DFT results

RbPbYCl₆ (P3̄1c) by r2SCAN+rVV10 -> 4p orbital population per Rb atom (occupied states) 6.0, centroid of the occupied Rb 4p PDOS (E_VBM = 0) -8.61 eV, 6s orbital population per Pb atom (occupied states) 2.0, centroid of the occupied Pb 6s PDOS (E_VBM = 0) -5.46 eV, 6p orbital population per Pb atom (occupied states) 1.2, 4d orbital population per Y atom (occupied states) 1.6
Na₂Ba₂BiSb (P6̄m2) by r2SCAN+rVV10 -> 5p orbital population per Ba atom (occupied states) 6.0, centroid of the occupied Ba 5p PDOS (E_VBM = 0) -14.08 eV, 6s orbital population per Bi atom (occupied states) 1.8, centroid of the occupied Bi 6s PDOS (E_VBM = 0) -9.97 eV, 6p orbital population per Bi atom (occupied states) 4.9, centroid of the occupied Bi 6p PDOS (E_VBM = 0) -1.40 eV
AlSnO(BO₃) (Pnma) by r2SCAN -> 3p orbital population per Al atom (occupied states) 0.7, centroid of the occupied Al 3p PDOS (E_VBM = 0) -5.85 eV, 5s orbital population per Sn atom (occupied states) 1.6, centroid of the occupied Sn 5s PDOS (E_VBM = 0) -4.27 eV, 5p orbital population per Sn atom (occupied states) 1.2, centroid of the occupied Sn 5p PDOS (E_VBM = 0) -3.37 eV
C₈H₆N₄O₈ (P2₁/c) by r2SCAN+rVV10 -> 2p orbital population per N atom (occupied states) 2.5, centroid of the occupied N 2p PDOS (E_VBM = 0) -4.91 eV